First-principles data

- anatase TiO2 (I41/amd) with Ta on 6.25% of the Ti sites (1.8×10²¹ cm⁻³), periodic array of neutral dopants, at the undoped r2SCAN lattice: r2SCAN (remark: the same calculation in HSE06 missed its lab check) change from spin-orbit coupling in the optical effective mass (undoped host with as many electrons in rigid bands) 0.0 %
- cubic ZnS (F-43m) with Cl on 1.56% of the S sites (4.0×10²⁰ cm⁻³), periodic array of neutral dopants, at the undoped r2SCAN lattice: r2SCAN (remark: the same calculation in HSE06 missed its lab check) change from spin-orbit coupling in the optical effective mass (undoped host with as many electrons in rigid bands) 0.0 %
- F-43m AlSb with [Be_Al] = 1.1×10²¹ cm⁻³ (6.25% of Al sites), neutral dopants in a periodic supercell, undoped r2SCAN+rVV10 lattice parameters: r2SCAN (remark: the same calculation in HSE06 missed its lab check) change from spin-orbit coupling in the optical effective mass (undoped host with as many holes in rigid bands) 28 %